Simulation summary

Compound  Symmetry  System  Functional  E_surf [J/m2]
Mn4ZrSi2  P42/mnm  (110) face  r²SCAN  1.99